Computed values

Calculations on the (11-20) facet of magnesium nickel oxide Mg₂NiO₃ (P-3m1) (7.5 Å slab) with HISS yield an E_vac − E_CBM of 2.2 eV.
Calculations on the (110) surface of Li2BrI (I-42d) (8.6 Å film) with DFT-r2SCAN yield an E_vac − E_CBM of 1.7 eV.
Calculations on the (001) facet of orthorhombic calcium zirconate (Pnma) (11.1 Å slab) with vdW-DF2 yield an E_vac − E_CBM of 2.2 eV.
With DFT-HSE06, we obtain for the (10-11) surface of Li2ZrF6 (P-31m) (12.6 Å film) an E_vac − E_CBM of 2.7 eV.
Calculations on the (100) surface of FrLiMgTe2 (I-4m2) (11.5 Å film) with r²SCAN+D3(BJ)-ATM (remark: doubtful: the cells may differ in a second way, such as a distortion that only some of them made, so their differences needn't come from the stated change) yield an E_vac − E_CBM of 2.6 eV.
With DFT-PBEsol, we obtain for the (100) facet of KPbF₂Br (Cmcm) (8.9 Å slab) an E_vac − E_CBM of 2.3 eV.
Calculations on the (100) facet of Ag₂GeTe₃ (Imm2) (8.9 Å slab) with DFT-r2SCAN yield an E_vac − E_CBM of 4.5 eV.
With DFT-r2SCAN, we obtain for the (010) facet of copper mercury oxide CuHgO₂ (C2/m) (6.0 Å slab) an E_vac − E_CBM of 4.9 eV.